{"formula": "C26H10F4S4", "sg": "P21/c", "case": "at 2 GPa", "xc": "RS-DDH", "calculated direct gap Eg,dir [eV]": 3.319}